According to r2SCAN meta-GGA, tetragonal LaMg2Sn2 (space group I4/mmm) has a 5p orbital population per Sn atom (occupied states) of 3.6 and a tin 5p band centre (filled states only, Fermi level at zero) of -2.53 eV. According to r2SCAN meta-GGA, tetragonal WO3 (space group P4/ncc) has a 5d orbital population per W atom (occupied states) of 3.0, a centroid of the occupied W 5d PDOS (E_VBM = 0) of -4.29 eV, a 2p orbital population per O atom (occupied states) of 4.8 and a centroid of the occupied O 2p PDOS (E_VBM = 0) of -2.61 eV. At the r2SCAN meta-GGA level, cubic FeRhPtCu (space group F-43m) shows a 3d orbital population per Cu atom (occupied states) of 9.7 and a copper 3d band centre (filled states only, Fermi level at zero) of -2.27 eV. According to r2SCAN meta-GGA, Nb6InSn (space group Pm-3) has a 5s orbital population per Sn atom (occupied states) of 1.2, a tin 5s band centre (filled states only, Fermi level at zero) of -8.34 eV, a 5p orbital population per Sn atom (occupied states) of 2.8 and a tin 5p band centre (filled states only, Fermi level at zero) of -3.21 eV. According to r2SCAN+rVV10, Tl2TaCl4F2 (space group C2/m) has a 6s orbital population per Tl atom (occupied states) of 2.0, a centroid of the occupied Tl 6s PDOS (E_VBM = 0) of -5.18 eV, a 6p orbital population per Tl atom (occupied states) of 0.5, a centroid of the occupied Tl 6p PDOS (E_VBM = 0) of -4.97 eV, a 5d orbital population per Ta atom (occupied states) of 2.8 and a centroid of the occupied Ta 5d PDOS (E_VBM = 0) of -4.87 eV. At the r2SCAN meta-GGA level, Fe13Pt3 (space group Amm2) shows a 3d orbital population per Fe atom (occupied states) of 6.7, an iron 3d band centre (filled states only, Fermi level at zero) of -2.78 eV, a 5d orbital population per Pt atom (occupied states) of 9.0 and a platinum 5d band centre (filled states only, Fermi level at zero) of -4.27 eV. At the r2SCAN meta-GGA level, ZrIr2Si2 (space group I4/mmm) shows a 4d orbital population per Zr atom (occupied states) of 3.0, a zirconium 4d band centre (filled states only, Fermi level at zero) of -2.81 eV, a 5d orbital population per Ir atom (occupied states) of 8.1, an iridium 5d band centre (filled states only, Fermi level at zero) of -4.00 eV, a 3p orbital population per Si atom (occupied states) of 2.9 and a silicon 3p band centre (filled states only, Fermi level at zero) of -5.05 eV. According to r2SCAN meta-GGA, tetragonal In2S3 has a 5s orbital population per In atom (occupied states) of 0.9, a centroid of the occupied In 5s PDOS (E_VBM = 0) of -5.84 eV, a 5p orbital population per In atom (occupied states) of 1.5, a 3p orbital population per S atom (occupied states) of 4.7 and a centroid of the occupied S 3p PDOS (E_VBM = 0) of -2.09 eV. At the r2SCAN meta-GGA level, tetragonal BaSr2F6 (space group I4/mmm) shows a 5p orbital population per Ba atom (occupied states) of 5.9, a centroid of the occupied Ba 5p PDOS (E_VBM = 0) of -8.04 eV, a 2p orbital population per F atom (occupied states) of 5.8 and a centroid of the occupied F 2p PDOS (E_VBM = 0) of -0.79 eV. At the r2SCAN meta-GGA level, tetragonal Ba4InO (space group I41/a) shows a 2p orbital population per O atom (occupied states) of 5.3 and an oxygen 2p band centre (filled states only, Fermi level at zero) of -3.96 eV. At the r2SCAN meta-GGA level, monoclinic La3Mg2TaO9 (space group P21/c) shows a 2p orbital population per O atom (occupied states) of 5.0 and a centroid of the occupied O 2p PDOS (E_VBM = 0) of -1.96 eV. At the r2SCAN meta-GGA level, tetragonal RhPtIn4 (space group P4/mmm) shows a 4d orbital population per Rh atom (occupied states) of 8.5, a rhodium 4d band centre (filled states only, Fermi level at zero) of -2.24 eV, a 5d orbital population per Pt atom (occupied states) of 9.1, a platinum 5d band centre (filled states only, Fermi level at zero) of -3.46 eV, a 5s orbital population per In atom (occupied states) of 1.1 and an indium 5s band centre (filled states only, Fermi level at zero) of -5.89 eV.